Ti3AlC2 (titanium aluminum carbide) [P6_3/mmc], +0.75% biaxial strain parallel to (0001) by GGA-PBEsol -> calculated band gap Eg 0.00 eV; vs observed: unstrained Ti3AlC2 (MAX phase, P63/mmc): band gap = 0 eV (a metal, no gap)
AlB2N3 [Fmm2], at p = 3 GPa by GW (G₀W₀@PBE) -> calculated band gap Eg 3.86 eV